{"formula": "C₈H₂₆Al₂N₄", "sg": "P-1", "xc": "rVV10", "remark": "doubtful: the cell isn't fully relaxed", "direction-averaged hole mass m_h (harmonic mean) [m_e]": 3.130}